Calculated properties

## ZnNa2O2 (P2_1/c, monoclinic)
DFT (r2SCAN) results
distance to the convex hull: 0.0 meV per atom
E_coh: 3.40 eV/atom
theoretical density: 3.68 g/cc

## MnCrNbTi (F-43m, cubic)
DFT (r2SCAN) results
shortest Nb–Cr bond length: 2.65 angstrom
shortest Nb–Mn bond length: 2.65 angstrom
shortest Ti–Cr bond length: 2.65 angstrom

## Al8Fe4Eu (I4/mmm, tetragonal)
DFT (r2SCAN) results
dNN(Fe–Fe): 2.51 angstrom
shortest Fe–Al bond length: 2.54 angstrom
shortest Eu–Al bond length: 3.01 angstrom

## AlMnCu2Se4 (I-4, tetragonal)
DFT (r2SCAN) results
normalized volume derivative of the magnetic moment, (V/M)(dM/dV): 0.50
bulk modulus of elasticity: 65.6 GPa